Calculated properties

r²SCAN run on monoclinic Al2Tl4Mg2Ca (C2/m) finished: volume = 24.7 Å³/atom
PBEsol run on trigonal BaSbAsO6 (P312) finished: calculated smallest direct gap = 3.334 eV
TM run on orthorhombic AuTlThSe3 (Cmcm) (remark: doubtful: it includes the strain energy of another functional's geometry) finished: energy of formation = -1.02 eV/atom
MACE-MPA-0 (machine-learned potential) run on monoclinic Rh7Cr3 (C2/m) (remark: not the ground state) finished: energy of formation = -0.10 eV/atom